- RhCo3Pt2 (space group P2/m, no. 10): PET-OMat-S (machine-learned potential) bulk modulus 106 GPa
- HfNb2Te6 (space group P-31m, no. 162): rVV10 bulk modulus 34 GPa